Within harmonic transition-state theory on rev-vdW-DF2, the reaction H2* → 2 H* on Ir(211) precovered with 2.2 hfac per nm² (1.82 nm² cell, hfac: hexafluoroacetylacetonate) (remark: this method missed its lab check on clean surfaces' barriers; it may split as it lands; the saddle is mainly another motion than the bond's breaking) is found to have a log10 of the forward rate constant in s⁻¹ at 200 °C of 12.5, a log10 of the forward rate constant in s⁻¹ at 300 °C of 12.5 and a log10 of the forward rate constant in s⁻¹ at 400 °C of 12.6.